First-principles data

## Rh2NiK2Se6 (C2/m)
r2SCAN shifted to the HSE06 gap results
refractive index at 589 nm (at 5° from a): 2.16
refractive index at 589 nm (along b): 2.10
refractive index at 589 nm (nearly perpendicular to the ab plane): 2.39

## CrInSe3 (Pnma)
r2SCAN+rVV10 shifted to the HSE06 gap results
refractive index at 589 nm (along a): 3.39
refractive index at 589 nm (along b): 3.65
refractive index at 589 nm (along c): 3.32

## BiSiTe3 (P-31m)
r2SCAN shifted to the HSE06 gap with spin–orbit coupling results
refractive index at 589 nm (across c): 4.19
refractive index at 589 nm (along c): 4.70

## Be2HgSrF8 (C2/m)
r2SCAN shifted to the HSE06 gap results
refractive index at 589 nm (along b): 1.46
refractive index at 589 nm (at 24° from a): 1.47
refractive index at 589 nm (at 27° from c): 1.49

## TlKS3 (Cmc21)
r2SCAN+rVV10 shifted to the HSE06 gap results
refractive index at 589 nm (along a): 3.05
refractive index at 589 nm (along b): 2.52
refractive index at 589 nm (along c): 2.68

## BaIn2P2 (P21/c)
r2SCAN+rVV10 shifted to the HSE06 gap results
refractive index at 589 nm (nearly perpendicular to the bc plane): 3.96
refractive index at 589 nm (at 8° from c): 4.27
refractive index at 589 nm (along b): 4.43

## RhBa3KO6 (R-3c)
r2SCAN shifted to the HSE06 gap results
refractive index at 589 nm (across c): 2.22
refractive index at 589 nm (along c): 2.20

## LaRbPo2 (R-3m)
r2SCAN+rVV10 shifted to the HSE06 gap results
refractive index at 589 nm (across c): 3.05
refractive index at 589 nm (along c): 2.71

## Rb4Au2IBr (P2/m)
r2SCAN+rVV10 shifted to the HSE06 gap results
refractive index at 589 nm (perpendicular to the ab plane): 1.97
refractive index at 589 nm (along b): 2.00
refractive index at 589 nm (along a): 2.00

## In2MnPbI6 (R3)
r2SCAN+U+rVV10 shifted to the HSE06 gap results
refractive index at 589 nm (across c): 2.65
refractive index at 589 nm (along c): 2.56

## IrCs2Br2F4 (I4/mmm)
r2SCAN+rVV10 shifted to the HSE06 gap results
refractive index at 589 nm (across c): 1.73
refractive index at 589 nm (along c): 2.06

## monoclinic CaGe2O5
r2SCAN shifted to the HSE06 gap results
refractive index at 589 nm (along a): 1.82
refractive index at 589 nm (perpendicular to the ab plane): 1.85
refractive index at 589 nm (along b): 1.86

## Rb2LiRhF6 (R-3m)
r2SCAN shifted to the HSE06 gap results
refractive index at 589 nm (across c): 1.57
refractive index at 589 nm (along c): 1.58

## Sr2H3F (Pmc21)
r2SCAN shifted to the HSE06 gap results
refractive index at 589 nm (along a): 1.80
refractive index at 589 nm (along b): 1.83
refractive index at 589 nm (along c): 1.82

## RbK2GdAs2O8 (P-3m1)
r2SCAN shifted to the HSE06 gap results
refractive index at 589 nm (across c): 1.69
refractive index at 589 nm (along c): 1.71

## ZnLiKS2 (I-4m2)
r2SCAN shifted to the HSE06 gap results
refractive index at 589 nm (across c): 2.14
refractive index at 589 nm (along c): 2.09

## Li3Mg2ReO6 (C2/m)
r2SCAN shifted to the HSE06 gap results
refractive index at 589 nm (at 29° from b): 0.15
refractive index at 589 nm (at 11° from c): 1.45
refractive index at 589 nm (at 31° from a): 2.06

## CdH2S2O8 (P21/c)
r2SCAN+rVV10 shifted to the HSE06 gap results
refractive index at 589 nm (along c): 1.62
refractive index at 589 nm (along b): 1.64
refractive index at 589 nm (along a): 1.64

## SnSe (P21/m)
r2SCAN+rVV10 shifted to the HSE06 gap results
refractive index at 589 nm (perpendicular to the ab plane): 4.89
refractive index at 589 nm (along a): 5.29
refractive index at 589 nm (along b): 5.76
lab value: SnSe (orthorhombic distorted rock salt, Pnma): refractive index 3.9 (300 K)

## FeCdNa2Cl6 (P1)
r2SCAN+U shifted to the HSE06 gap results
refractive index at 589 nm (nearly perpendicular to the ac plane): 1.80
refractive index at 589 nm (at 51° from c): 1.81
refractive index at 589 nm (at 23° from a): 1.82

## C7H11LaN10O6 (I212121)
r2SCAN+rVV10 shifted to the HSE06 gap results
refractive index at 589 nm (along a): 1.73
refractive index at 589 nm (along b): 1.90
refractive index at 589 nm (along c): 1.63

## SnSc2MgO6 (R3)
r2SCAN shifted to the HSE06 gap results
refractive index at 589 nm (across c): 1.98
refractive index at 589 nm (along c): 1.93

## ZnFeTiP3O12 (R3c)
r2SCAN+U shifted to the HSE06 gap results
refractive index at 589 nm (across c): 1.85
refractive index at 589 nm (along c): 1.86

## Ca3OSe2 (C2/c)
r2SCAN shifted to the HSE06 gap results
refractive index at 589 nm (along b): 2.21
refractive index at 589 nm (at 29° from a): 2.24
refractive index at 589 nm (at 33° from c): 2.25

## RbH2ICl8 (P-1)
r2SCAN+rVV10 shifted to the HSE06 gap results
refractive index at 589 nm (at 30° from a): 2.15
refractive index at 589 nm (at 33° from c): 2.16
refractive index at 589 nm (at 54° from b): 2.21

## m-ZrO2
r2SCAN shifted to the HSE06 gap results
refractive index at 589 nm (at 9° from c): 2.10
refractive index at 589 nm (along b): 2.18
refractive index at 589 nm (nearly perpendicular to the bc plane): 2.19
lab value: refractive index 2.2 (baddeleyite, at 589 nm)

## KSrGeCl5 (C2/c)
r2SCAN+rVV10 shifted to the HSE06 gap results
refractive index at 589 nm (at 14° from c): 1.75
refractive index at 589 nm (along b): 1.76
refractive index at 589 nm (at 37° from a): 1.84

## C2H6Ag2N12 (C2/c)
r2SCAN+rVV10 shifted to the HSE06 gap results
refractive index at 589 nm (along b): 1.87
refractive index at 589 nm (at 21° from a): 2.45
refractive index at 589 nm (at 22° from c): 3.31

## ReBaO4 (I41/a)
r2SCAN shifted to the HSE06 gap results
refractive index at 589 nm (across c): 2.24
refractive index at 589 nm (along c): 1.90

## Nb4Fe2BaO14 (P-1)
r2SCAN+U shifted to the HSE06 gap results
refractive index at 589 nm (at 32° from c): 1.92
refractive index at 589 nm (at 26° from b): 1.96
refractive index at 589 nm (at 32° from a): 1.99

## Eu3LiSiO4Cl3 (Pmna)
r2SCAN shifted to the HSE06 gap results
refractive index at 589 nm (along a): 1.83
refractive index at 589 nm (along b): 1.85
refractive index at 589 nm (along c): 1.86

## NaNiZr2F11 (C2/m)
r2SCAN+U shifted to the HSE06 gap results
refractive index at 589 nm (along c): 1.49
refractive index at 589 nm (along b): 1.51
refractive index at 589 nm (perpendicular to the bc plane): 1.52